Calculations on Ti$_{6}$NiCd$_{2}$ (space group I4/mmm, No. 139) with DFT (r2SCAN) yield a heat of formation of -0.10 eV atom⁻¹.